{"formula": "N2* → 2 N* on the Si-terminated (112) surface of tetragonal MoSi2 with 9.7 preadsorbed N atoms per nm²", "case": "1.24 nm² of surface per periodic cell", "xc": "harmonic transition-state theory on rev-vdW-DF2", "remark": "this method missed its lab check on clean surfaces' barriers; the layer has a lower arrangement that the search missed; the surface itself rearranges; may include a further rebuilding of the surface", "log10 of the reaction probability per collision from the gas (300 °C, if the layer doesn't block it)": -10.1}
{"formula": "B-tantalum pentoxide", "case": "In_Ta defect, μi = μi(pure element) for every species", "xc": "r²SCAN with HSE06 band edges", "remark": "not checked against measurements", "formation energy with Fermi level in mid gap [eV]": 6.28, "most stable charge with Fermi level in mid gap [e]": -2}
{"formula": "CaTiO3 (perovskite, 8 f.u. cell, 1 Sn in place of Ti)", "case": "stress-free, space group P1, pseudocubic axes a ≤ b ≤ c", "xc": "r²SCAN+rVV10", "remark": "this method missed its lab check; functionals disagree on how polar it is; the cell is polar, so this may be a frozen ferroelectric's response", "soft-mode frequency along a [cm-1]": 74, "soft-mode frequency along b [cm-1]": 83, "soft-mode frequency along c [cm-1]": 91, "soft-mode share of the ionic permittivity along a": 0.38, "soft-mode share of the ionic permittivity along b": 0.28, "soft-mode share of the ionic permittivity along c": 0.20}
{"formula": "Ruddlesden-Popper Sr3Ti2O7 with 2 Hf for Ti in 2 formula units", "case": "lowest arrangement found, stress-free, space group Cc, the ideal Ruddlesden-Popper cell's axes a ≤ b", "xc": "PBEsol on r²SCAN+rVV10 geometries", "remark": "not checked against measurements", "mean Born effective charge of Hf along a [e]": 5.70, "mean Born effective charge of Hf along b [e]": 5.70, "mean Born effective charge of Hf along c [e]": 5.59, "mean Born effective charge of O along a [e]": -2.78, "mean Born effective charge of O along b [e]": -2.78, "mean Born effective charge of O along c [e]": -2.73}
{"formula": "the reaction SiH3Cl* → SiH2Cl* + H* on Si-terminated NiSi2(111)", "xc": "RPBE//rev-vdW-DF2", "remark": "the reactant is unbound in this method, so this means little", "activation barrier from the adsorbed reactant [eV]": 0.62}
{"formula": "3R-type bilayer BN with stacking sequence Ab-Bc", "case": "P⊥ = 8 GPa, sites bottom → top, anions uppercase", "xc": "HSE06 on r²SCAN+rVV10 geometries", "remark": "not checked against measurements", "valence band maximum relative to the vacuum above (at K) [eV]": -6.414, "share of the valence band maximum on layer 1 from the bottom [%]": 100, "share of the valence band maximum on layer 2 from the bottom [%]": 0.00, "conduction band minimum relative to the vacuum above (at M) [eV]": -0.745, "share of the conduction band minimum on layer 1 from the bottom [%]": 32, "share of the conduction band minimum on layer 2 from the bottom [%]": 68}
{"formula": "the reaction 2 PtF6(g) + SiH2I2(g) → Pt2Si(s) + 6 F2(g) + H2(g) + I2(g)", "xc": "RPBE//rev-vdW-DF2", "remark": "this method missed its lab check, putting depositions too far uphill", "electronic reaction energy [eV]": 14.39, "reaction free energy with each gas at 1 bar (200 °C) [eV]": 11.12, "reaction free energy with each gas at 1 bar (300 °C) [eV]": 10.49, "reaction free energy with each gas at 1 bar (400 °C) [eV]": 9.86}
{"formula": "(101)-oriented α-cristobalite SiO2 with a single-silanol surface concentration of 4.9 × 10¹⁴ cm⁻²", "case": "O atom (in a molecule with no bond to the surface; bonded to C and Hf; accepting an H bond from O) of intact adsorbed Hf(MeCp)2Me(OMe), coverage = 0.61/nm2", "xc": "r²SCAN+rVV10", "bond length O-C [Å]": 1.42, "bond length O-Hf [Å]": 2.01, "hydrogen-bond length from H to its acceptor (accepted from O) [Å]": 1.59, "height above the adsorbate-free surface's top heavy atom [Å]": 2.0}
{"formula": "thermal ALD of CuAl2 on Al-terminated θ-CuAl2(001) from Cu(P(CH3)3)(acac), then Al(N(CH3)2)3, then H2", "case": "doses: 10 Pa for 2 s then 100 Pa for 10 s then 100 Pa for 10 s, with 5 s purges, acac: acetylacetonate", "xc": "a mean-field microkinetic model on optB88-vdW//rev-vdW-DF2 (worse than guessing on published processes)", "remark": "this model missed its lab check; the precursor already loosens a ligand as it lands; the model has no sink for the precursor's carbon, so any that stays limits growth; saturation is unsure, as dense layers rebuild the surface; no growth of CuAl2, with solid C favoured; that may be false, as this functional puts deposition too far uphill", "net Al growth per cycle (200 °C) [atoms/nm²]": 0.00, "net Cu growth per cycle (200 °C) [atoms/nm²]": 0.00, "net Al growth per cycle (300 °C) [atoms/nm²]": 0.00, "net Cu growth per cycle (300 °C) [atoms/nm²]": 0.00}
{"formula": "diamond cubic silicon", "case": "nearest-neighbor Vac_Si–C_Si pair, charge +1, spin 1/2, about C3v symmetry, nucleus: Si with 4 Si at 2.35 to 2.36 Å, 4.06 Å from the atom with the most spin, mean of 3 alike", "xc": "PBEsol on HSE06 geometries", "remark": "sensitive to the k-mesh", "net spin on the atom (in its Voronoi cell) [electrons]": 0.004}
{"formula": "Ga dangling bond back-bonded to three N atoms near the Si3N4/GaN(1-100) interface", "case": "0.7 Å into the GaN from interface 1, total charge 0, reaction: Ga• + H2 → Ga-H + H", "xc": "HSE06 hybrid DFT", "remark": "one path at one site in one model; the end was held apart, and is no minimum; a doubtful saddle; no saddle lies above both ends; not checked against measurements", "reverse barrier [eV]": 0.00}
{"formula": "a-HfO2 (6.7 OH/nm²)", "case": "reaction O-H* + HfCl4 → O-HfCl3* + HCl at a full inhibitor layer of (dimethylamino)trimethylsilane (bound by SiMe3(NMe2) + H* → SiC3H9* + C2H7N; 2.5 per nm²), 1.19 nm² surface unit cell, gas-phase pressure of 10 Pa", "xc": "transition-state theory on r²SCAN+rVV10", "remark": "not checked against measurements; one patch of a glass that a learned potential made; with estimated vibrations", "log10 of the net rate per site in s⁻¹, ignoring competing reactions (150 °C)": 1.3, "log10 of the net rate per site in s⁻¹, ignoring competing reactions (250 °C)": 1.1, "log10 of the net rate per site in s⁻¹, ignoring competing reactions (350 °C)": 0.6}
{"formula": "Ni_Mo in free-standing monolayer 2H-MoS2", "xc": "HSE06 hybrid DFT", "remark": "such values missed their lab check", "transition level above valence band (+1/0) [eV]": 0.36, "transition level below conduction band (+1/0) [eV]": 1.86, "transition level relative to the vacuum level (+1/0) [eV]": -6.01, "transition level above valence band (0/-1) [eV]": 1.33, "transition level below conduction band (0/-1) [eV]": 0.89, "transition level relative to the vacuum level (0/-1) [eV]": -5.04}
{"formula": "intermediate in the aqueous cleavage of the B-N bond of B(OH)2-NHSiH3 (a cluster model of SiBN) by HF with H3O⁺", "case": "3 further explicit waters, etchant at 1 mol/L, its parts already together, associative path; at this point: adduct", "xc": "ωB97M-V/SMD//B3LYP-D4", "B-N Wiberg bond order (bond to the leaving group)": 0.62, "intrinsic atomic orbital charge on the central B [e]": 0.95, "intrinsic atomic orbital charge on the leaving N [e]": -0.85, "B-F Wiberg bond order (new bond)": 0.73}
{"formula": "a free-standing (001) film of 16 cation layers cut from rutile (P42/mnm) TiO2", "case": "bare", "xc": "r²SCAN+rVV10", "remark": "not checked against measurements; the k-mesh can miss a band edge", "ionisation energy (mean of both faces) [eV]": 6.11, "electron affinity (mean of both faces) [eV]": 3.75, "computed band gap (counting any surface states) [eV]": 2.4}
{"formula": "Rh(111) with adsorbed SiH2F", "xc": "rev-vdW-DF2", "remark": "some starts fell apart, so it may be short-lived", "shortest bond from adsorbate Si to surface Rh [Å]": 2.32, "F-Si bond length within the adsorbate [Å]": 1.65, "Si-H bond length within the adsorbate [Å]": 1.50}